Simulation summary

formula; space group; system; theory; softest optical mode frequency at q = 0 (negative if unstable) [cm^-1]
hexagonal AgCo; P-6m2, No. 187; -; PET-OMat-S (machine-learned potential); 84.42
trigonal Hf3S4Se2; P-3m1, No. 164; +1% isotropic strain within the (0001) plane; PBE+D3(BJ); 19.85